{"formula": "TiHf4N4", "sg": "I4/m, No. 87", "xc": "MACE-MPA-0 (machine-learned potential)", "bulk modulus [GPa]": 229}
{"formula": "In4Rh2IrBa", "sg": "R-3m, No. 166", "xc": "LDA", "remark": "doubtful: it includes the strain energy of another functional's geometry", "formation energy [eV/atom]": -0.3}
{"formula": "RuCrSb2", "sg": "Pmc21", "case": "spins up-down-up-down", "xc": "AM05", "magnetic moment [μB/atom]": 0.0}
{"formula": "Ga4Pd3CoSr2", "sg": "P-4m2, No. 115", "xc": "r²SCAN", "remark": "doubtful: it relaxed to a cell whose proportions differ from the given one's by over 8%", "volume [Å³/atom]": 20}
{"formula": "α-quartz germanium oxide", "xc": "HSE06", "remark": "doubtful", "hole mass (harmonic mean over directions) [m_e]": 3.785}
{"formula": "ZrGeSi2O8", "sg": "Pm, No. 6", "xc": "r²SCAN", "mean distance from the Zr site to its 6 nearest neighbours [Å]": 2.059}
{"formula": "TlAl7Ir2Ba2", "sg": "P2/m, No. 10", "xc": "GGA-PBEsol", "shear modulus (Hill average) [GPa]": 33.56, "Young's modulus (Hill average) [GPa]": 85.25, "Poisson's ratio (Hill average)": 0.270, "longitudinal speed of sound in a polycrystal [km/s]": 3.980, "transverse speed of sound in a polycrystal [km/s]": 2.234, "elastic Debye temperature [K]": 265.6}
{"formula": "CuSr2O2ClBr", "sg": "I4mm, No. 107", "xc": "rSCAN", "density of states within about 0.2 eV of the Fermi level [states/eV per atom]": 0.122}
{"formula": "FeB-type manganese monoboride", "case": "udud magnetic order", "xc": "r²SCAN", "largest spin moment on one atom [μB]": 2.087}
{"formula": "USiS", "sg": "P4/nmm, No. 129", "case": "+0.8% equibiaxial strain in (001)", "xc": "LDA (VWN)", "calculated band gap [eV]": 0.0}
{"formula": "C12H4At4Se2S4", "sg": "P-1, No. 2", "xc": "rVV10", "remark": "doubtful: the cell isn't fully relaxed", "density of states within about 0.4 eV of the Fermi level [states/eV per atom]": 0.242}
{"formula": "Sn4NiMn", "sg": "P4/mmm, No. 123", "xc": "BEEF-vdW", "remark": "not the ground state", "magnetic moment [μB/atom]": 0.6}